{"compound": "amorphous InGaZnO4 of low density (5.24 g/cm³)", "system": "In atom (neighbours O at 2.03, 2.03, 2.13, 2.14 and 2.63 Å; nearest metal In at 3.36 Å; 5.6 Å from the defect) at an O vacancy holding one H (charge 0; as H on metal; the missing O was bonded to 2 Ga and 1 Zn; nearest metals Ga at 1.8 Å, Ga at 1.8 Å, In at 3.0 Å, Zn at 3.1 Å and Zn at 4.0 Å)", "method": "HSE06 on r²SCAN geometries", "remark": "a learned potential made the glass; this form is never the stable one in HSE06", "atomic s spin population ρ_s in the PAW sphere [electrons]": 0.001, "atomic p spin population (PAW sphere) [electrons]": 0.000, "atomic d spin population ρ_d within the PAW radius [electrons]": 0.000}